Calculated properties

* YbPtGe [Pnma, #62]: r2SCAN unscreened plasma energy of free electrons 3.06 eV, least unscreened plasma energy over polarisations 2.49 eV, lowest plasmon 15.34 eV, sunlight absorbed by an opaque piece 44 %, daylight through a 10 nm film 35 %, width of hyperbolic range 0.00 eV
* Ti₆CN₂ [P4₂/mnm, #136]: r2SCAN unscreened plasma energy of free electrons 3.38 eV, least unscreened plasma energy over polarisations 3.04 eV, lowest plasmon 13.45 eV, sunlight absorbed by an opaque piece 49 %, daylight through a 10 nm film 26 %, width of hyperbolic range 0.00 eV
* Zr₄CoAu [P4/mcc, #124]: r2SCAN unscreened plasma energy of free electrons 2.04 eV, least unscreened plasma energy over polarisations 1.96 eV, lowest plasmon 15.46 eV, plasmonic quality −ε1/ε2 at 633 nm 0.37, sunlight absorbed by an opaque piece 36 %, daylight through a 10 nm film 25 %
* Y6PtCu2 [Immm]: r2SCAN unscreened plasma energy of free electrons 1.84 eV, least unscreened plasma energy over polarisations 1.61 eV, lowest plasmon 12.22 eV, plasmonic quality −ε1/ε2 at 633 nm 0.19, sunlight absorbed by an opaque piece 42 %, daylight through a 10 nm film 25 %
* Fe₈As [I4/mmm, #139]: r2SCAN unscreened plasma energy of free electrons 4.05 eV, least unscreened plasma energy over polarisations 3.67 eV, lowest plasmon 18.20 eV, plasmonic quality −ε1/ε2 at 633 nm 0.19, sunlight absorbed by an opaque piece 37 %, daylight through a 10 nm film 23 %
* LaRh₂GaSi [I4mm, #107]: r2SCAN unscreened plasma energy of free electrons 4.36 eV, least unscreened plasma energy over polarisations 3.42 eV, lowest plasmon 14.28 eV, sunlight absorbed by an opaque piece 45 %, daylight through a 10 nm film 31 %, width of hyperbolic range 0.00 eV
* NiPdAs [P6̄2m, #189]: r2SCAN unscreened plasma energy of free electrons 4.00 eV, least unscreened plasma energy over polarisations 3.94 eV, sunlight absorbed by an opaque piece 44 %, daylight through a 10 nm film 26 %, mean interband ε2 from 800 to 2500 nm 26
* BaLaPd₂Zn₂ [P3̄m1, #164]: r2SCAN unscreened plasma energy of free electrons 4.08 eV, least unscreened plasma energy over polarisations 2.49 eV, lowest plasmon 9.67 eV, plasmonic quality −ε1/ε2 at 633 nm 0.73, sunlight absorbed by an opaque piece 39 %, daylight through a 10 nm film 44 %
* Y₂Ru₃IrGe₄ [P4̄m2, #115]: r2SCAN unscreened plasma energy of free electrons 4.25 eV, least unscreened plasma energy over polarisations 3.61 eV, lowest plasmon 17.87 eV, sunlight absorbed by an opaque piece 50 %, daylight through a 10 nm film 28 %, width of hyperbolic range 0.00 eV
* LaRhCu [P6̄m2, #187]: r2SCAN unscreened plasma energy of free electrons 3.66 eV, least unscreened plasma energy over polarisations 3.08 eV, lowest plasmon 9.30 eV, sunlight absorbed by an opaque piece 44 %, daylight through a 10 nm film 18 %, width of hyperbolic range 0.00 eV
* La₃Ni₃Si [C2/m, #12]: r2SCAN unscreened plasma energy of free electrons 2.62 eV, least unscreened plasma energy over polarisations 1.77 eV, lowest plasmon 12.74 eV, plasmonic quality −ε1/ε2 at 633 nm 0.18, sunlight absorbed by an opaque piece 41 %, daylight through a 10 nm film 25 %
* Nb12RuAl3 [Pmmm]: r2SCAN unscreened plasma energy of free electrons 2.94 eV, least unscreened plasma energy over polarisations 2.67 eV, lowest plasmon 19.63 eV, plasmonic quality −ε1/ε2 at 633 nm 0.25, sunlight absorbed by an opaque piece 33 %, daylight through a 10 nm film 15 %
* Sr₃Ag₂In₉ [Immm, #71]: r2SCAN unscreened plasma energy of free electrons 3.26 eV, least unscreened plasma energy over polarisations 2.51 eV, lowest plasmon 10.92 eV, plasmonic quality −ε1/ε2 at 633 nm 0.26, sunlight absorbed by an opaque piece 35 %, daylight through a 10 nm film 17 %
* Ni₂Rh₄Sn₂B [I4/mmm, #139]: r2SCAN unscreened plasma energy of free electrons 2.57 eV, least unscreened plasma energy over polarisations 2.36 eV, lowest plasmon 15.63 eV, plasmonic quality −ε1/ε2 at 633 nm 0.25, sunlight absorbed by an opaque piece 37 %, daylight through a 10 nm film 21 %
* Mg₅PdSn [P4/mmm, #123]: r2SCAN unscreened plasma energy of free electrons 5.26 eV, least unscreened plasma energy over polarisations 5.11 eV, lowest plasmon 12.30 eV, plasmonic quality −ε1/ε2 at 633 nm 0.00, sunlight absorbed by an opaque piece 37 %, daylight through a 10 nm film 22 %
* Ca2Cu4GeSi3 [P-4m2]: r2SCAN unscreened plasma energy of free electrons 6.10 eV, least unscreened plasma energy over polarisations 5.55 eV, lowest plasmon 14.76 eV, plasmonic quality −ε1/ε2 at 633 nm 0.94, sunlight absorbed by an opaque piece 35 %, daylight through a 10 nm film 46 %
* C15 HfNi₂: r2SCAN unscreened plasma energy of free electrons 3.16 eV, lowest plasmon 15.93 eV, plasmonic quality −ε1/ε2 at 633 nm 0.53, sunlight absorbed by an opaque piece 35 %, daylight through a 10 nm film 19 %, mean interband ε2 from 800 to 2500 nm 50
* YIrBN [P4/nmm, #129]: r2SCAN unscreened plasma energy of free electrons 3.24 eV, least unscreened plasma energy over polarisations 3.06 eV, lowest plasmon 19.43 eV, sunlight absorbed by an opaque piece 55 %, daylight through a 10 nm film 48 %, width of hyperbolic range 0.00 eV
* HfZr₂Ni₄Si₄ [Immm, #71]: r2SCAN unscreened plasma energy of free electrons 2.04 eV, least unscreened plasma energy over polarisations 1.28 eV, lowest plasmon 19.31 eV, sunlight absorbed by an opaque piece 47 %, daylight through a 10 nm film 24 %, width of hyperbolic range 0.00 eV
* La₂PtAg₃ [Pmm2, #25]: r2SCAN unscreened plasma energy of free electrons 3.99 eV, least unscreened plasma energy over polarisations 3.52 eV, lowest plasmon 10.35 eV, plasmonic quality −ε1/ε2 at 633 nm 0.36, sunlight absorbed by an opaque piece 40 %, daylight through a 10 nm film 40 %
* La2Pd3AgSn4 [P-4m2]: r2SCAN unscreened plasma energy of free electrons 4.82 eV, least unscreened plasma energy over polarisations 4.18 eV, lowest plasmon 12.22 eV, plasmonic quality −ε1/ε2 at 633 nm 0.25, sunlight absorbed by an opaque piece 43 %, daylight through a 10 nm film 37 %
* Ir₂SnSi₂ [I4/mmm, #139]: r2SCAN unscreened plasma energy of free electrons 5.80 eV, least unscreened plasma energy over polarisations 3.90 eV, lowest plasmon 20.11 eV, plasmonic quality −ε1/ε2 at 633 nm 0.25, sunlight absorbed by an opaque piece 37 %, daylight through a 10 nm film 34 %
* Pd₂AgZn₅ [I4/mmm, #139]: r2SCAN unscreened plasma energy of free electrons 8.24 eV, least unscreened plasma energy over polarisations 8.17 eV, lowest plasmon 11.68 eV, plasmonic quality −ε1/ε2 at 633 nm 2.5, sunlight absorbed by an opaque piece 20 %, daylight through a 10 nm film 46 %
* HfTaAl₆ [P4/mmm, #123]: r2SCAN unscreened plasma energy of free electrons 3.14 eV, least unscreened plasma energy over polarisations 2.70 eV, lowest plasmon 17.38 eV, sunlight absorbed by an opaque piece 47 %, daylight through a 10 nm film 16 %, width of hyperbolic range 0.00 eV